Formula, System, Functional, Remark, l = 0 component of the spin population in the atom's PAW augmentation sphere [electrons], Spin-up minus spin-down p occupancy of the atom's PAW sphere [electrons], d spin density integrated over the atom's PAW sphere [electrons]
a-InGaZnO4 (cooling rate 3 K/ps), "In atom (neighbours O at 2.05, 2.15 and 2.33 Å; nearest metal Ga at 3.20 Å; 1.7 Å from the defect) with the most spin in its sphere at an O vacancy (charge +1; the missing O was bonded to 1 In, 1 Ga and 2 Zn; nearest metals In at 1.7 Å, Ga at 2.0 Å, Zn at 2.3 Å, Zn at 2.6 Å and Ga at 3.5 Å)", DFT (r2SCAN), a learned potential made the glass; this form is never the stable one in HSE06, 0.200, 0.113, -0.007